DFT results

| Crystal | System | Functional | Remark | Result |
|---|---|---|---|---|
| bare W(110) | I atom (in I3Ti; bonded to Ti, and to 3 W of the surface; one of 2 alike) of reacted TiI4 (split into I3Ti (on W) and I (on W)), coverage 0.88 per nm² | r2SCAN ΔSCF on r2SCAN+rVV10 geometries | its lab check passed, but had no case like this; other products may be lower | I 3d5/2 binding energy (referenced to the Fermi level, calibrated to one measured line) 620.46 eV |
| HfO2(-111) (monoclinic, clean surface) | I atom (bonded to Hf of the surface; accepting an H bond from O) of reacted HI (split into I (on Hf) and H (on O)), coverage 0.76 per nm² | PBEsol ΔSCF on r2SCAN+rVV10 geometries | its lab check passed, but had no case like this; other products may be lower | EB(I 3d5/2) (adsorbate-free surface E_vac = 0, calibrated to one experimental line) 624.23 eV |
| (OH + H)/Si(100)-(2×1) (one pair per dimer, all OH on one side of the row) | I atom (bonded to Ti; one of 4 alike) of intact adsorbed TiI4, coverage 0.85 per nm² | HSE06 ΔSCF on r2SCAN+rVV10 geometries | its lab check passed, but had no case like this; the surface is metastable, as it has a lower form; less sure, as electrons probably drifted into a level that the hole pulls down | EB(I 3d5/2) (adsorbate-free surface E_vac = 0, calibrated to one experimental line) 624.24 eV |
| hydroxylated anatase TiO2(001), with 4.7 terminal OH per nm² | I atom (in HI2OTi; bonded to Ti; accepting an H bond from O; one of 2 alike) of the adsorbed product of the step O-TiI3* + H2O → O-TiI2(OH)* + HI (earlier: TiI4 binds at O-H and loses I as HI), coverage 0.78 per nm² | PBEsol ΔSCF on r2SCAN+rVV10 geometries | its lab check passed, but had no case like this; the real surface's full reconstruction is left out; the product may have lower forms | EB(I 3d5/2) (adsorbate-free surface E_vac = 0, calibrated to one experimental line) 624.60 eV |